Calculated properties

β-Si3N4(0001) with 6.0 NH2 and 6.0 NH per nm², etch step (*N)2(*NH)SiF + HF(g) + H2O(g) → (*N)2SiF2···*NH2 + H2O(g) (HF adding across the Si-N back bond (to *NH), with H2O as the proton's relay), 1.50 nm² cell
functional: ωB97M-V//r²SCAN+rVV10
remark: r2SCAN+rVV10 missed its lab check on barriers; a lower path may exist
Ea from the adsorbed state: 1.62 eV
transition-state energy vs. reactants at infinite separation: 0.39 eV
activation energy of the reverse reaction, measured from an intermediate: 0.98 eV
Ea,overall (largest rise from any state to a later one, incl. desorption): 1.62 eV

alpha-cristobalite SiO2 (101) surface, single silanol coverage 4.9 /nm², reaction O-H* + SbI3 → O-SbI2* + HI (first ligand exchange), surface supercell of 1.63 nm²
functional: ωB97M-V//r²SCAN+rVV10
remark: r2SCAN+rVV10 missed its lab check on barriers; a higher saddle may lie on the way
Ea from the adsorbed state: 1.13 eV
saddle-point energy relative to the separated reactants: 0.31 eV
energy barrier of the reverse surface reaction, from adsorbed products: 0.32 eV
Ea,overall incl. desorption (largest energy increase from any state to a later one): 1.16 eV

Ge(110) with a single hydrogen atom chemisorbed on each first-layer germanium atom, etch step (*Ge)(*GeH)2Ge• + CCl4(g) → (*Ge)(*GeH)2GeCl + CCl3(g) (the dangling bond taking Cl from CCl4), in-plane cell area of 1.36 nm²
functional: r²SCAN+rVV10
remark: this method missed its lab check on barriers; semilocal DFT tends to lower or remove radicals' barriers
Ea (from the adsorbed state): 0.00 eV
relative TS energy (separated reactants = 0): -0.34 eV
backward activation energy Ea,b (adsorbed products as reference): 0.92 eV
effective activation energy Ea,eff (largest rise from any state to any subsequent state, desorption included): 0.26 eV

(2×1) Si(100) with one hydrogen atom chemisorbed on each atom of the surface dimers, etch step (*Si)2(*SiH)Si• + CH2F2(g) → (*Si)2(*SiH)SiF + CH2F(g) (the dangling bond taking F from CH2F2), in-plane cell area of 1.18 nm²
functional: HSE06-D3(BJ)//r²SCAN+rVV10 with a CCSD(T) cluster correction
remark: this method missed its lab check on barriers; semilocal DFT tends to lower or remove radicals' barriers
Ea (from the adsorbed state): 1.44 eV
relative TS energy (separated reactants = 0): 1.26 eV
backward activation energy Ea,b (adsorbed products as reference): 2.07 eV
effective activation energy Ea,eff (largest rise from any state to any subsequent state, desorption included): 1.44 eV